| Crystal | Case | Theory | Harmonic average of the effective mass of holes over crystal directions [mₑ] |
|---|---|---|---|
| wurtzite AlN | -0.75% equibiaxial strain in (0001) | DFT-r2SCAN | 0.670 |